Calculated properties

crystal & case & functional & remark & result \\
\hline
amorphous HfO$_{2}$ surface bearing 6.7 OH groups per nm² & reaction [C7H7N]H* + Hf(NMe2)4 → [C7H7N]Hf(NMe2)3* + HNMe2 (Hf(NMe2)4 = tetrakis(dimethylamido)hafnium) at a full inhibitor layer of p-toluidine (bound by toluidine + OH* → C7H8N* + H2O; 4.2 per nm²), less one molecule per cell,, 1.19 nm² supercell & optB88-vdW//r²SCAN+rVV10 & not checked against measurements; one patch of a glass that a learned potential made; other bonds change too & reaction energy (from the separated reactants to the adsorbed products) 0.48 eV; reaction energy (from the separated reactants to the separated products) -0.23 eV \\
bare W(110) & H2O adsorbed on a full inhibitor layer of benzenethiol (bound by PhSH → C6H5S* + ½ H2; 2.0 per nm²), 1.48 nm² cell, gas at 10 Pa & transition-state theory on optB88-vdW//r²SCAN+rVV10 & r2SCAN+rVV10 missed its lab check on layers' densities and losses & log10 of the equilibrium fractional coverage by the intact molecule, ignoring reactions (250 °C) -7.8 \\